Computed values

the aqueous reaction of water with the SiO2 model cluster Si(OH)3-OSiH3 that breaks the Si–O bond (6 further explicit waters, in pure water, associative path) was studied in ωB97M-V/SMD//B3LYP-D4 (remark: this method missed its lab check; in ωB97M-V/SMD it lies below a neighboring minimum, so is no barrier from that side), where its Gibbs free energy difference ΔG at 25 °C of transition state 1 (Si-O formation accompanied by H transfer) with respect to the sum of the isolated reactants equals 65.1 kJ mol⁻¹, its G(TS2) − G(separated reactants) for H transfer at 25 °C equals 74.6 kJ mol⁻¹ and its ΔG(TS3, Si–O cleavage) vs. separated reactants at 25 °C equals 70.6 kJ mol⁻¹. Within ωB97M-V/C-PCM//B3LYP-D4, Ge–O bond cleavage in GeCl3-OGeH3 (a cluster model of GeO2) by F⁻ in aqueous solution (3 further explicit waters, etchant at 1 mol/L, associative path) (remark: this method missed its lab check; in ωB97M-V/SMD it lies below a neighboring minimum, so is no barrier from that side) is found to have a G(TS1) − G(separated reactants) for Ge–F formation at 25 °C of 45.2 kJ mol⁻¹. the oxidation of the Ge–Ge bond in the Ge model cluster GeH2(OH)-GeH3 by aqueous H2O2 (3 further explicit waters, etchant at 1 mol/L, multistep oxidation) was studied in ωB97M-V/C-PCM//B3LYP-D4 (remark: this method missed its lab check; in ωB97M-V/SMD it lies below a neighboring minimum, so is no barrier from that side), where its ΔG(separated reactants → TS1) for Ge-O formation with 2 H transfers at 25 °C equals 99.6 kJ mol⁻¹. Si–O bond cleavage by H3PO4 in the low-k organosilicate cluster model Si(CH3)(OH)2-OSi(OH)3 in aqueous solution (3 further explicit waters, etchant at 1 mol/L, associative path) was studied in ωB97M-V/C-PCM//B3LYP-D4 (remark: this method missed its lab check; in ωB97M-V/SMD it lies below a neighboring minimum, so is no barrier from that side), where its G(TS1) − G(separated reactants) for Si–O formation at 25 °C equals 78.0 kJ mol⁻¹. the aqueous cleavage of the Si-N bond of SiH2(NH2)-NHSiH3 (a cluster model of hydrogen-rich nitride or polysilazane) by HF with H3O⁺ (3 further explicit waters, etchant at 1 mol/L, its parts already together, associative path) was studied in DLPNO-CCSD(T)/CBS//B3LYP-D4 plus ωB97M-V/SMD solvation (remark: this method missed its lab check; no saddle was found, so a constrained structure stands in for it), where its G(TS1) − G(separated reactants) for Si–O formation at 25 °C equals -14.4 kJ mol⁻¹ and its relative Gibbs energy of transition state 5 (Si–N scission, 25 °C, separated reactants = 0) equals -73.6 kJ mol⁻¹. Within r2SCAN-D4/SMD//B3LYP-D4, Si-Si bond cleavage in Si(SiH3)F2-SiH3 (a cluster model of silicon) by F⁻ in aqueous solution (3 further explicit waters, etchant at 1 mol/L, associative path) (remark: this method missed its lab check; no saddle was found, so a constrained structure stands in for it; in ωB97M-V/SMD it lies below a neighboring minimum, so is no barrier from that side) is found to have a G(TS1) − G(separated reactants) for Si–F formation at 25 °C of 25.9 kJ mol⁻¹. the aqueous cleavage of the W-O bond of WO2(OH)-OWO2OH (a cluster model of WO3) by HF (3 further explicit waters, etchant at 1 mol/L, a path on which the metal first binds the new group) was studied in r2SCAN-D4/SMD//B3LYP-D4 (remark: this method missed its lab check; in ωB97M-V/SMD it lies below a neighboring minimum, so is no barrier from that side; includes the metal's uptake of water; the metal may hold too few waters; forms with a further bridge, which can be much lower, were left out), where its G(TS1) − G(separated reactants) for W–F formation at 25 °C equals -22.5 kJ mol⁻¹. Within PBE0-D3(BJ)/SMD//B3LYP-D4, the aqueous cleavage of the Si-O bond of Si(OSiH3)(OH)2-OSiH3 (a cluster model of SiO2) by HCl (3 further explicit waters, etchant at 1 mol/L, its parts already together, associative path) (remark: this method missed its lab check; in ωB97M-V/SMD it lies below a neighboring minimum, so is no barrier from that side) is found to have a ΔG(separated reactants → TS1) for Si-Cl formation with 2 H transfers at 25 °C of 82.7 kJ mol⁻¹.